Simulation summary

first transition state in the aqueous cleavage of the Si-Si bond of SiH2(OH)-SiH2BH3⁻ (a cluster model of boron-doped silicon) by HF, 3 further explicit waters, etchant at 1 mol/L, associative path; at this point: Si-F forms and 2 H transfers; ωB97M-V/SMD//B3LYP-D4; WBI of the Si–Si bond to the leaving group: 0.96; IAO partial charge of the central Si: 0.82 e; IAO charge on the leaving Si: 0.30 e; forming-bond Si–F Wiberg index: 0.21
first intermediate in the aqueous cleavage of the Si-Si bond of SiH(OH)-SiH2 in the ring SiH(OH)(SiH2)3 (a cluster model of amorphous silicon) by F⁻, 3 further explicit waters, etchant at 1 mol/L, associative path; at this point: adduct; ωB97M-V/SMD//B3LYP-D4; WBI of the Si–Si bond to the leaving group: 0.70; IAO partial charge of the central Si: 0.97 e; IAO charge on the leaving Si: -0.04 e; new-bond Si–F Wiberg index: 0.40
second transition state in the aqueous cleavage of the Si-Si bond of Si(OSiH3)2(SiH3)-SiH3 (a cluster model of silicon under its native oxide) by OH⁻, 3 further explicit waters, etchant at 1 mol/L, associative path; at this point: Si-Si breaks; ωB97M-V/SMD//B3LYP-D4; WBI of the Si–Si bond to the leaving group: 0.35; IAO partial charge of the central Si: 1.38 e; IAO charge on the leaving Si: -0.16 e
second transition state in the aqueous oxidation of the Si-Si bond of SiH2(OH)-Si(OH)3 (a cluster model of silicon) by peracetic acid, 3 further explicit waters, etchant at 1 mol/L, multistep oxidation; at this point: Si-O forms, Si-Si breaks and O-O breaks; ωB97M-V/SMD//B3LYP-D4; WBI of the Si–Si bond to the leaving group: 0.73; IAO partial charge of the central Si: 0.73 e; IAO charge on the leaving Si: 1.54 e; forming-bond Si–O Wiberg index: 0.15
second transition state in the aqueous cleavage of the Si-Si bond of Si(OH)3-SiH3 (a cluster model of silicon) by OH⁻, 4 further explicit waters, etchant at 1 mol/L, associative path; at this point: Si-Si breaks and H transfer; ωB97M-V/SMD//B3LYP-D4; WBI of the Si–Si bond to the leaving group: 0.39; IAO partial charge of the central Si: 1.78 e; IAO charge on the leaving Si: -0.17 e
second intermediate in the aqueous oxidation of the Si-Si bond of SiH(SiH3)F-SiH3 (a cluster model of silicon) by HO2⁻, 3 further explicit waters, etchant at 1 mol/L, multistep oxidation; at this point: with the bond whole; ωB97M-V/SMD//B3LYP-D4; WBI of the Si–Si bond to the leaving group: 0.97; IAO partial charge of the central Si: 0.57 e; IAO charge on the leaving Si: 0.61 e
first transition state in the aqueous oxidation of the Si-Si bond of SiHF2-SiH3 (a cluster model of silicon) by peracetic acid, 3 further explicit waters, etchant at 1 mol/L, multistep oxidation; at this point: Si-O forms and H transfer; ωB97M-V/SMD//B3LYP-D4; WBI of the Si–Si bond to the leaving group: 0.94; IAO partial charge of the central Si: 1.31 e; IAO charge on the leaving Si: 0.32 e; forming-bond Si–O Wiberg index: 0.30
second transition state in the aqueous cleavage of the Si-Si bond of Si(SiH3)2(OH)-SiH3 (a cluster model of silicon) by F⁻ with NH4⁺, 3 further explicit waters, etchant at 1 mol/L, its parts already together, associative path; at this point: Si-Si breaks; ωB97M-V/SMD//B3LYP-D4; WBI of the Si–Si bond to the leaving group: 0.15; IAO partial charge of the central Si: 1.07 e; IAO charge on the leaving Si: -0.24 e
first transition state in the aqueous cleavage of the Si-Si bond of SiH2(OH)-SiH2SiH3 (a cluster model of silicon) by OH⁻, 3 further explicit waters, etchant at 1 mol/L, associative path; at this point: Si-O forms; ωB97M-V/SMD//B3LYP-D4; WBI of the Si–Si bond to the leaving group: 0.95; IAO partial charge of the central Si: 0.88 e; IAO charge on the leaving Si: 0.16 e; forming-bond Si–O Wiberg index: 0.12
first intermediate in the aqueous cleavage of the Si-Si bond of Si(SiH3)F2-SiH3 (a cluster model of silicon) by HF2⁻, 3 further explicit waters, etchant at 1 mol/L, associative path; at this point: adduct; ωB97M-V/SMD//B3LYP-D4; WBI of the Si–Si bond to the leaving group: 0.92; IAO partial charge of the central Si: 1.22 e; IAO charge on the leaving Si: 0.32 e
the second transition state in the aqueous cleavage of the Si-Si bond of SiH2(OH)-SiH2OH (a cluster model of silicon) by HF, 3 further explicit waters, etchant at 1 mol/L, associative path; at this point: Si-Si breaks; ωB97M-V/SMD//B3LYP-D4; WBI of the Si–Si bond to the leaving group: 0.14; IAO partial charge of the central Si: 1.41 e; IAO charge on the leaving Si: 0.17 e
second transition state in the aqueous cleavage of the Si-Si bond of Si(OH)3-SiH3 (a cluster model of silicon) by F⁻, 4 further explicit waters, etchant at 1 mol/L, associative path; at this point: Si-Si breaks; ωB97M-V/SMD//B3LYP-D4; WBI of the Si–Si bond to the leaving group: 0.26; IAO partial charge of the central Si: 1.89 e; IAO charge on the leaving Si: -0.25 e
first intermediate in the aqueous cleavage of the Si-Si bond of SiF-Si at a corner of a ten-atom cage cut from silicon and capped with H, as on a (111) face (a cluster model of silicon) by HF2⁻, 3 further explicit waters, etchant at 1 mol/L, associative path; at this point: adduct; ωB97M-V/SMD//B3LYP-D4; WBI of the Si–Si bond to the leaving group: 0.93; IAO partial charge of the central Si: 0.82 e; IAO charge on the leaving Si: 0.16 e
first intermediate in the aqueous cleavage of the Si-Si bond of SiH(SiH3)2-SiH3 (a cluster model of silicon) by OH⁻ with N(CH3)4⁺, 3 further explicit waters, etchant at 1 mol/L, its parts already together, associative path; at this point: adduct; ωB97M-V/SMD//B3LYP-D4; WBI of the Si–Si bond to the leaving group: 0.69; IAO partial charge of the central Si: 0.39 e; IAO charge on the leaving Si: 0.10 e; new-bond Si–O Wiberg index: 0.40
second transition state in the aqueous cleavage of the Si-Si bond of Si(SiH3)(PH2)(OH)-SiH3 (a cluster model of silicon with phosphorus) by water, 3 further explicit waters, in pure water, associative path; at this point: Si-Si breaks and 2 H transfers; ωB97M-V/SMD//B3LYP-D4; WBI of the Si–Si bond to the leaving group: 0.17; IAO partial charge of the central Si: 1.13 e; IAO charge on the leaving Si: -0.26 e
the intermediate in the aqueous cleavage of the Si-Si bond of Si(SiH3)(OH)F-SiH3 (a cluster model of silicon) by water, 3 further explicit waters, in pure water, associative path; at this point: adduct; ωB97M-V/SMD//B3LYP-D4; WBI of the Si–Si bond to the leaving group: 0.91; IAO partial charge of the central Si: 1.14 e; IAO charge on the leaving Si: 0.30 e